Computed values

Crystal; Space group; System; Functional; Remark; Energy of the overall reaction per atom removed [eV]
LaF3 (0001) surface; -; reaction La* + 3 F* + 3 H2(g) → La vacancy + LaH3(g) + 3 HF(g) at a top La atom (originally bonded to 9 F), periodic surface cell, 1.33 nm² in area; ωB97M-V//r2SCAN+rVV10; r2SCAN+rVV10 missed its lab check on which materials etch; 13.86
β-ZrF4 (-111) surface; -; reaction Zr* + 4 F* + Al(CH3)3(g) → Zr vacancy + ZrF3(CH3)(g) + AlF(CH3)2(g) at a top Zr atom (originally bonded to 6 F), periodic surface cell, 1.80 nm² in area; ωB97M-V//r2SCAN+rVV10; r2SCAN+rVV10 missed its lab check on which materials etch; 2.96
surface-fluorinated wurtzite ZnO(10-10), θ(F) = 11.9 nm⁻²; -; reaction Zn* + 2 F* + 2 CH3SH(g) → Zn vacancy + Zn(SCH3)2(g) + 2 HF(g) at a top Zn atom (originally bonded to 4 F and 1 O), periodic surface cell, 1.34 nm² in area; RPBE//r2SCAN+rVV10; "r2SCAN+rVV10 missed its lab check on which materials etch; the surface is metastable, as it has a lower form"; 1.05
YF3(010); -; reaction Y* + 3 F* + 3 Ga(NMe2)3(g) → Y vacancy + Y(NMe2)3(g) + 3 GaF(NMe2)2(g) at a top Y atom (originally bonded to 8 F), 1.66 nm² cell; HSE06-D3(BJ)//r2SCAN+rVV10; r2SCAN+rVV10 missed its lab check on which materials etch; 8.11
hexacoordinate site on the (01-12) face of GaF3; -; reaction Ga* + 3 F* + 2 Al(CH3)3(g) → Ga vacancy + GaF(CH3)2(g) + 2 AlF(CH3)2(g) at a top Ga atom (originally bonded to 6 F), periodic surface cell, 2.01 nm² in area; HSE06-D3(BJ)//r2SCAN+rVV10; r2SCAN+rVV10 missed its lab check on which materials etch; 1.45
am-HfO2 with 6.7 F per nm² of surface; -; reaction Hf* + 4 F* + 2 PMe3(g) → Hf vacancy + HfF4(PMe3)2(g) at a top Hf atom (originally bonded to 5 F and 1 O), periodic surface cell, 1.19 nm² in area; rev-vdW-DF2//r2SCAN+rVV10; "not checked against measurements; one patch of a glass that a learned potential made; the surface is metastable, as it has a lower form"; 1.90
CoO(s); Fm-3m; etch reaction CoO(s) + 2 Hacac(g) → Co(acac)2(g) + H2O(g); r2SCAN+rVV10; another spin state is close in energy; 0.18
HfF4 (100) surface; -; reaction Hf* + 4 F* + 4 H2(g) → Hf vacancy + HfH4(g) + 4 HF(g) at a top Hf atom (originally bonded to 6 F), periodic surface cell, 1.52 nm² in area; r2SCAN+rVV10; this method missed its lab check on which materials etch; 13.27
fluorine-passivated α-Al2O3(0001) with 15.3 fluorine atoms per nm²; -; reaction Al* + 3 F* + pyridine(g) → Al vacancy + AlF3(py)(g) (py = pyridine) at a top Al atom (originally bonded to 3 O and 3 F), periodic surface cell, 1.37 nm² in area; HSE06-D3(BJ)//r2SCAN+rVV10; not checked against measurements; 2.67
NiCl2(s); R-3m; etch reaction NiCl2(s) + 2 CH4(g) → Ni(CH3)2(g) + 2 HCl(g); RPBE//r2SCAN+rVV10; "only r2SCAN+rVV10 has a lab check's verdict; another spin state is close in energy"; 3.99
CoCl2(10-14) with one added CoCl2 unit; -; reaction Co* + 2 Cl* + Hacac(g) → CoCl(acac)(g) + HCl(g) at the added Co atom (originally bonded to 4 Cl), periodic surface cell, 1.49 nm² in area; HSE06-D3(BJ)//r2SCAN+rVV10; r2SCAN+rVV10 missed its lab check on which materials etch; 1.12
Pt bulk crystal; Fm-3m; etch reaction Pt(s) + 2 HCl(g) + 2 NH3(g) → PtCl2(NH3)2(g) + H2(g); rev-vdW-DF2//r2SCAN+rVV10; only r2SCAN+rVV10 has a lab check's verdict; -0.72
fluorinated (010)-oriented beta-phase Ga2O3, fluorine areal density 11.6×10¹⁴ cm⁻²; -; reaction Ga* + 3 F* + HCl(g) → Ga vacancy + GaF2Cl(g) + HF(g) at a top Ga atom (originally bonded to 3 F and 2 O), periodic surface cell, 1.37 nm² in area; ωB97M-V//r2SCAN+rVV10; "r2SCAN+rVV10 missed its lab check on which materials etch; the surface is metastable, as it has a lower form"; 4.48
MgF2(110); -; reaction Mg* + 2 F* + PMe3(g) → Mg vacancy + MgF2(PMe3)(g) at a top Mg atom (originally bonded to 5 F), 1.58 nm² cell; HSE06-D3(BJ)//r2SCAN+rVV10; not checked against measurements; 4.83
Ru bulk crystal; P63/mmc; etch reaction Ru(s) + 2 HCl(g) + 3 CO(g) → RuCl2(CO)3(g) + H2(g); RPBE//r2SCAN+rVV10; only r2SCAN+rVV10 has a lab check's verdict; -2.06
α-AlF3(11-20); -; reaction Al* + 3 F* + 2 HCl(g) → Al vacancy + AlFCl2(g) + 2 HF(g) at a top Al atom (originally bonded to 5 F), 1.39 nm² cell; HSE06-D3(BJ)//r2SCAN+rVV10; r2SCAN+rVV10 missed its lab check on which materials etch; 4.22
MnCl2(s); R-3m; etch reaction MnCl2(s) + TMEDA(g) → MnCl2(TMEDA)(g) (TMEDA = tetramethylethylenediamine); HSE06-D3(BJ)//r2SCAN+rVV10; only r2SCAN+rVV10 has a lab check's verdict; 0.39
fluorinated bixbyite In2O3(111), with 3.4 F per nm²; -; reaction In* + 3 F* + 3 SiBr4(g) → In vacancy + InBr3(g) + 3 SiFBr3(g) at a top In atom (originally bonded to 3 O and 3 F), 1.78 nm² cell; r2SCAN+rVV10; this method missed its lab check on which materials etch; 2.50
non-crystalline HfF4; -; reaction Hf* + 4 F* + 3 HBr(g) → Hf vacancy + HfFBr3(g) + 3 HF(g) at a top Hf atom (originally bonded to 6 F), periodic surface cell, 1.39 nm² in area; rev-vdW-DF2//r2SCAN+rVV10; "r2SCAN+rVV10 missed its lab check on which materials etch; one site of one small amorphous model"; 2.89
ScF3(100) (5-fold-coordinated site); -; reaction Sc* + 3 F* + NH3(g) → Sc vacancy + ScF3(NH3)(g) at a top Sc atom (originally bonded to 5 F), periodic surface cell, 1.62 nm² in area; ωB97M-V//r2SCAN+rVV10; "not checked against measurements; the vacancy's form may be peculiar to r2SCAN+rVV10"; 3.97
LaCl3 (10-10) surface; -; reaction La* + 3 Cl* + 2 CO(g) → La vacancy + LaCl3(CO)2(g) at a top La atom (originally bonded to 8 Cl), periodic surface cell, 1.96 nm² in area; rev-vdW-DF2//r2SCAN+rVV10; not checked against measurements; 3.61
fluorinated bixbyite Y2O3(111) with 3.1 F/nm²; -; reaction Y* + 3 F* + 2 Hhfac(g) → Y vacancy + YF(hfac)2(g) + 2 HF(g) at a top Y atom (originally bonded to 3 O and 3 F), periodic surface cell, 1.94 nm² in area; RPBE//r2SCAN+rVV10; r2SCAN+rVV10 missed its lab check on which materials etch; 5.20
bulk InF3; R-3c; etch reaction InF3(s) + Hacac(g) → InF2(acac)(g) + HF(g); HSE06-D3(BJ)//r2SCAN+rVV10; only r2SCAN+rVV10 has a lab check's verdict; 2.38
α-PdCl2 (110); -; reaction Pd* + 2 Cl* + Hacac(g) → Pd vacancy + PdCl(acac)(g) + HCl(g) at a top Pd atom (originally bonded to 4 Cl), periodic surface cell, 1.55 nm² in area; r2SCAN+rVV10; this method missed its lab check on which materials etch; 4.70
F-terminated m-ZrO2(-111) (18.0 F nm⁻²); -; reaction Zr* + 4 F* + 3 Sn(acac)2(g) → Zr vacancy + ZrF(acac)3(g) + 3 SnF(acac)(g) at a top Zr atom (originally bonded to already come out onto the surface, 6.4 Å from its site, and has 6 F), 1.33 nm² supercell with the surface rebuilt; r2SCAN+rVV10; "this method missed its lab check on which materials etch; the surface has many rebuilt forms, and lower ones may exist; the surface is metastable, as it has a lower form"; 1.64
ZnF2 (110) surface; -; reaction Zn* + 2 F* + TMEDA(g) → Zn vacancy + ZnF2(TMEDA)(g) (TMEDA = tetramethylethylenediamine) at a top Zn atom (originally bonded to 5 F), periodic surface cell, 1.65 nm² in area; ωB97M-V//r2SCAN+rVV10; not checked against measurements; 1.98
amorphous AlOF; -; reaction Al* + 3 F* + C2H6(g) → Al vacancy + AlF2(C2H5)(g) + HF(g) at a top Al atom (originally bonded to 4 F and 2 O), in a rebuilt form of the surface, 1.39 nm² cell; ωB97M-V//r2SCAN+rVV10; "r2SCAN+rVV10 missed its lab check on which materials etch; one site of one small amorphous model"; 7.19
ZnCl2(s); Pna21; etch reaction ZnCl2(s) + CO(g) → ZnCl2(CO)(g); ωB97M-V//r2SCAN+rVV10; only r2SCAN+rVV10 has a lab check's verdict; 1.42
LiF (100) surface; -; reaction Li* + F* + HCOOH(g) → Li vacancy + Li(HCOO)(g) + HF(g) at a top Li atom (originally bonded to 5 F), periodic surface cell, 1.18 nm² in area; rev-vdW-DF2//r2SCAN+rVV10; r2SCAN+rVV10 missed its lab check on which materials etch; 3.43
CuCl2(s); C2/m; etch reaction CuCl2(s) + CH4(g) → CuCl(CH3)(g) + HCl(g); HSE06-D3(BJ)//r2SCAN+rVV10; only r2SCAN+rVV10 has a lab check's verdict; 3.55
AgCl(s); Fm-3m; etch reaction AgCl(s) + CF3COOH(g) → Ag(CF3COO)(g) + HCl(g); r2SCAN+rVV10; -; 2.94
MgCl2 (10-14) surface; -; reaction Mg* + 2 Cl* + TMEDA(g) → Mg vacancy + MgCl2(TMEDA)(g) (TMEDA = tetramethylethylenediamine) at a top Mg atom (originally bonded to 5 Cl), periodic surface cell, 1.56 nm² in area; ωB97M-V//r2SCAN+rVV10; not checked against measurements; 0.99